We ran TASK on Sr2Cu2MgO2Se2 [I4/mmm] (at 4 GPa) and found that its calculated band gap is 2.73 eV.
When ReFe2Al [F-43m] (on the lattice of MnFe2Al) is calculated with DFT (r2SCAN), the elastic constant C12 is 194.2 GPa, the elastic constant C44 is 134.0 GPa, the largest spin moment on one atom is 2.481 μB and the Poisson's ratio (Hill average) is 0.347.
We ran DFT-PBEsol on Al2Cr2C3 [C2/m] and found that its energy of formation is 0.10 eV/atom.
When PtInGa [P4/nmm] is calculated with PET-OMat-S (machine-learned potential), the lowest optical phonon at the zone centre (negative if imaginary) is 70.84 cm⁻¹.
When rutile VO2 (-2.25% uniaxial strain along [110], other dimensions held) is calculated with DFT (r2SCAN), the density of states within about 0.2 eV of the Fermi level is 0.448 states/eV per atom, the spin polarisation near the Fermi level is 100 %, the largest spin moment on one atom is 0.966 μB, the energy relative to the unstrained cell is 8.647 meV/atom and the uniaxial stress, positive in tension is -13.16 GPa.
We ran Stillinger-Weber (force field) on HgCd2Te3 [Imm2] and found that its volume is 33.9 Å³/atom.
When Ni2AgSn [Amm2] is calculated with SCAN, the calculated band gap is 0.00 eV.
We ran DFT-PBEsol on Cs2NaAgF6 [Fm-3m] and found that its density is 4.920 g/cm³, its mean distance to the nearest neighbour is 2.325 Å, its lattice constant a is 8.834 Å and its mean distance from the Na site to its 6 nearest neighbours is 2.320 Å.
We ran PBEsol+DMFT on SrPdS2O [Cmcm] (on the lattice of SrNiS2O) and found that its largest lasting moment of a d shell in the paramagnet is 0.121 μB, its largest instantaneous moment of a d shell is 0.951 μB and its mass enhancement of the quasiparticles is 1.093.
When Cs2TlBr3 [Immm] is calculated with hybrid DFT (HSE06), the calculated smallest direct gap is 4.660 eV.
We ran r²SCAN0 on TiW2O8 [P-3m1] and found that its calculated smallest direct gap is 5.129 eV.
We ran hybrid DFT (HSE06) on In2Ge5 [R-3m] (remark: doubtful) and found that its density of states within about 0.2 eV of the Fermi level is 0.433 states/eV per atom.